Q: What does DFT (r2SCAN) give for Rh2MoIn (P4/mmm)?
A: The intraband plasma frequency is 5.63 eV, the √⟨v_F²⟩ is 6.03 ×10⁵ m/s, the ρ·λ is 9.96 ×10⁻¹⁶ Ω m², the plasma frequency along the direction where it is lowest is 5.62 eV, the highest plasma frequency ω_p in any direction is 5.64 eV and the resistivity scaling figure of merit ρλ for the best axis is 9.44 ×10⁻¹⁶ Ω m².

Task: estimate the r2SCAN+U result for CrVF6 (R-3).
Answer: effective hole mass parallel to the ab plane 25 m_e and c-axis hole effective mass 11 m_e